- PtSbTm [#216], hydrogen at an interstitial site: r2SCAN with HSE06 band edges (remark: 4f levels left out) transition level ε(-1/+1) measured from the VBM 0.14 eV, transition level ε(-1/+1) measured down from the CBM 0.48 eV
- barium arsenate [#166], tungsten incorporated on the arsenic sublattice: HSE06 transition level ε(0/+1) measured from the VBM 4.83 eV, transition level ε(0/+1) measured down from the CBM 1.46 eV, transition level ε(-1/0) measured from the VBM 5.19 eV, transition level ε(-1/0) measured down from the CBM 1.09 eV
- monoclinic double perovskite InNbO6Sr2, tin incorporated on the indium sublattice: HSE06 (remark: further charges may be stable) transition level ε(-1/+1) measured from the VBM 4.56 eV, transition level ε(-1/+1) measured down from the CBM 0.71 eV
- β-gallium oxide [#12], titanium-fluorine pair (Ti_Ga–F_O): HSE06 transition level ε(+1/+2) measured from the VBM 2.87 eV, transition level ε(+1/+2) measured down from the CBM 1.31 eV
- defect chalcopyrite Al2CdTe4, aluminum-on-cadmium antisite: DD-RSH-CAM (remark: further charges may be stable) transition level ε(-1/+1) measured from the VBM 2.36 eV, transition level ε(-1/+1) measured down from the CBM 0.53 eV
- ordered Mg0.75Zn0.25Te [#215], lithium incorporated on the zinc sublattice: r2SCAN+rVV10 with HSE06 band edges (remark: further charges may be stable) transition level ε(-1/0) measured from the VBM 0.48 eV, transition level ε(-1/0) measured down from the CBM 2.34 eV
- 4H-silicon carbide [#186], carbon-chlorine pair (C_i–Cl_C): r2SCAN (remark: Cl_C–C_i(+1) has rearranged away from the named sites; Cl_C–C_i(0) has rearranged away from the named sites) transition level ε(0/+1) measured from the VBM 2.27 eV
- strontium dialuminate [#15], lithium incorporated on the strontium sublattice: HSE06 (remark: further charges may be stable) transition level ε(-1/0) measured from the VBM 0.80 eV, transition level ε(-1/0) measured down from the CBM 4.75 eV
- ferroelectric LiTaO3 [R3c], Mo on Li's site: r2SCAN with HSE06 band edges (remark: further charges may be stable) transition level ε(+4/+5) measured from the VBM 2.54 eV, transition level ε(+4/+5) measured down from the CBM 2.84 eV, transition level ε(+3/+4) measured from the VBM 2.80 eV, transition level ε(+3/+4) measured down from the CBM 2.58 eV, transition level ε(+2/+3) measured from the VBM 3.13 eV, transition level ε(+2/+3) measured down from the CBM 2.25 eV
- LaS2 [Pnma], N on S's site, site 4c at 0.1 0.25 0.66: r2SCAN with HSE06 band edges transition level ε(0/+1) measured from the VBM 0.13 eV, transition level ε(0/+1) measured down from the CBM 1.17 eV, transition level ε(-1/0) measured from the VBM 1.04 eV, transition level ε(-1/0) measured down from the CBM 0.26 eV
- Cu4CdZnSn2S8 [P-42m], F on S's site, site 4n at 0.26 0.26 0.14: r2SCAN with HSE06 band edges transition level ε(-1/+1) measured from the VBM 0.76 eV, transition level ε(-1/+1) measured down from the CBM 0.37 eV
- CuPSe5Ti [#2], copper self-interstitial: DD-RSH-CAM transition level ε(0/+1) measured from the VBM 0.48 eV, transition level ε(0/+1) measured down from the CBM 0.67 eV
- InScSe2 [#160], scandium self-interstitial: HSE06 (remark: further charges may be stable) transition level ε(0/+1) measured from the VBM 0.40 eV, transition level ε(0/+1) measured down from the CBM 0.00 eV
- olivine-type GeMg2S4, germanium-on-magnesium antisite, at (0, 0, 0), Wyckoff 4a: r2SCAN with HSE06 band edges (remark: further charges may be stable) transition level ε(+1/+2) measured from the VBM 1.00 eV, transition level ε(+1/+2) measured down from the CBM 2.50 eV, transition level ε(0/+1) measured from the VBM 1.37 eV, transition level ε(0/+1) measured down from the CBM 2.13 eV
- hafnon (hafnium silicate), hydrogen-nitrogen pair (H_i–N_O): HSE06 transition level ε(0/+2) measured from the VBM 1.17 eV, transition level ε(0/+2) measured down from the CBM 6.07 eV
- α-tellurium dioxide, antimony incorporated on the tellurium sublattice: HSE06 transition level ε(0/+1) measured from the VBM 1.02 eV, transition level ε(0/+1) measured down from the CBM 3.14 eV, transition level ε(-1/0) measured from the VBM 1.05 eV, transition level ε(-1/0) measured down from the CBM 3.11 eV
- BaLa2O7Sc2 [#136], zirconium incorporated on the lanthanum sublattice: HSE06 transition level ε(-1/+1) measured from the VBM 4.91 eV, transition level ε(-1/+1) measured down from the CBM 0.42 eV
- Mo4O15Y2 [#14], molybdenum-on-yttrium antisite: HSE06 transition level ε(-1/0) measured from the VBM 4.43 eV, transition level ε(-1/0) measured down from the CBM 0.36 eV
- GaN4PZn2 [#82], hydrogen at an interstitial site: DD-RSH-CAM transition level ε(-1/+1) measured from the VBM 3.54 eV, transition level ε(-1/+1) measured down from the CBM 0.92 eV
- CuMgP [#62], phosphorus vacancy defect: r2SCAN with HSE06 band edges transition level ε(0/+1) measured from the VBM 0.46 eV, transition level ε(0/+1) measured down from the CBM 0.04 eV
- indium(III) selenide [#9], hydrogen at an interstitial site: HSE06 transition level ε(0/+1) measured from the VBM 1.46 eV, transition level ε(0/+1) measured down from the CBM 0.02 eV
- beta-Al2Ca3N4, aluminum-on-calcium antisite, 4e (0, 0.1, 0.25): HSE06 transition level ε(0/+1) measured from the VBM 2.91 eV, transition level ε(0/+1) measured down from the CBM 0.83 eV, transition level ε(-1/0) measured from the VBM 3.25 eV, transition level ε(-1/0) measured down from the CBM 0.50 eV
- AgCaLaTe3 [#11], yttrium incorporated on the calcium sublattice: DD-RSH-CAM transition level ε(0/+1) measured from the VBM 1.35 eV, transition level ε(0/+1) measured down from the CBM 0.03 eV
- Ga7Se10 [#155], fluorine incorporated on the selenium sublattice, crystallographic site 9d, x/a = 0.59, y/b = 0, z/c = 0: DD-RSH-CAM (remark: further charges may be stable) transition level ε(-1/+1) measured from the VBM 1.77 eV, transition level ε(-1/+1) measured down from the CBM 1.23 eV